Simulation summary

dielectric-dependent PBE0 gives 4H-SiC with an a-BaZrO3 overlayer (remark: a learned potential made the glass) a calculated insulator gap of 5.39 eV.
r2SCAN+rVV10 with HSE06 band edges predicts that MoTeS/PtSTe bilayer has an electron barrier from the lower sheet into the upper of -0.794 eV.
r2SCAN+rVV10 gives SrO(100) [Fm-3m] grown on LiCl(100) [Fm-3m] a work of separation of 0.719 J/m², a shortest distance across of 2.35 Å and an interface dipole of -2.68 eV.
r2SCAN+rVV10 predicts that Pt(100) [Fm-3m] grown on SrTiO3(100) [Pm-3m], coincidence cell 4 has a shortest distance across of 2.07 Å and an interface dipole of 1.13 eV.
r2SCAN+rVV10 predicts that Ti8C5(01-12) [R-3m] grown on Xe(100) [Fm-3m] has a shortest distance across of 3.22 Å and an interface dipole of 1.09 eV.
r2SCAN meta-GGA gives Mn3Fe2CoNi3 [P4mm] a formation energy of -0.21 eV per atom.
r2SCAN+rVV10 with HSE06 band edges gives P63mc ZnO(11-20) on I41/amd TiO2(112) a valence offset (film less substrate) of 0.354 eV and a conduction offset (film less substrate) of -0.717 eV. As measured, the interface of TiO2 with ZnO has a valence band offset of 0.57 eV (ZnO's edge is the higher, TiO2 is anatase) and a conduction band offset of 0.1 eV (ZnO's edge is the higher, nanostructure, ZnO nanosheets on rutile TiO2 nanowires, XPS and optical gaps).
r2SCAN meta-GGA predicts that ZrTa2B6 [P6/mmm] has a net magnetic moment of 0.00 μB per atom.